First-principles data

DFT-r2SCAN run on Ba2 La1 O6 V1 (Fm3̄m, no. 225) finished: conduction-band density-of-states effective mass = 2.8 m_e, 300 K effective density of conduction-band states N_C = 1.2e+20 cm⁻³, energy difference between the first and second conduction bands = 0.55 eV, effective mass of a hole (m*_h) = 2.9 m_e, m_h* (DOS) = 10 m_e, N_V (300 K) = 8.5e+20 cm⁻³
r2SCAN+rVV10 run on Ag1 Br4 K1 Li2 (I4̄2m, no. 121) finished: conduction-band density-of-states effective mass = 0.42 m_e, 300 K effective density of conduction-band states N_C = 6.8e+18 cm⁻³, energy difference between the first and second conduction bands = 1.84 eV, effective mass of a hole (m*_h) = 9.9 m_e, m_h* (DOS) = 22 m_e, N_V (300 K) = 2.6e+21 cm⁻³
DFT-r2SCAN run on KNaMoO4 (P21/m) finished: conduction-band density-of-states effective mass = 4.9 m_e, 300 K effective density of conduction-band states N_C = 2.7e+20 cm⁻³, energy difference between the first and second conduction bands = 0.00 eV, effective mass of a hole (m*_h) = 6.6 m_e, m_h* (DOS) = 12 m_e, N_V (300 K) = 1.1e+21 cm⁻³
DFT-r2SCAN run on Ag1 Cl4 Na1 Zn1 (Imma, no. 74) finished: conduction-band density-of-states effective mass = 0.36 m_e, 300 K effective density of conduction-band states N_C = 5.4e+18 cm⁻³, energy difference between the first and second conduction bands = 0.99 eV, effective mass of a hole (m*_h) = 2.5 m_e, m_h* (DOS) = 3.7 m_e, N_V (300 K) = 1.8e+20 cm⁻³